Computed values

Kwant, on bands from HSE06 with spin-orbit coupling predicts that AlSiP in R3m (remark: or less, for an indirect gap, without phonons) has a forward peak current density of the tunnel junction of -6 log₁₀ of A/cm² and a J_tunnel at 0.3 V reverse bias of -6 log₁₀ of A/cm². Kwant, on bands from HSE06 with spin-orbit coupling predicts that stannite Cu₂CdSiTe₄ has a forward peak current density of the tunnel junction of 2.5 log₁₀ of A/cm², an area-specific tunnel resistance at V = 0 of -4.2 log₁₀ of Ω cm² and a J_tunnel at 0.3 V reverse bias of 4.67 log₁₀ of A/cm². Kwant, on bands from HSE06 with spin-orbit coupling predicts that CaMgS₂ in R3̄m (remark: or less, for an indirect gap, without phonons) has a forward peak current density of the tunnel junction of -6 log₁₀ of A/cm² and a J_tunnel at 0.3 V reverse bias of -6 log₁₀ of A/cm². Kwant, on bands from HSE06 with spin-orbit coupling predicts that wurtzite lithium chloride (remark: or less) has a forward peak current density of the tunnel junction of -6 log₁₀ of A/cm² and a J_tunnel at 0.3 V reverse bias of -6 log₁₀ of A/cm².